First-principles data

Crystal & Space group & Theory & Elastic tensor component C44 [GPa] & νH & Polycrystalline P-wave velocity [km/s] & S-wave velocity of the polycrystalline material [km/s] & Elastic-constant Debye temperature TD [K] \\
\hline
rhombohedral LiMgP & R-3m & PET-OMAD-S+D3(BJ) (machine-learned potential) & 38.11 & 0.213 & 7.464 & 4.508 & 576.4 \\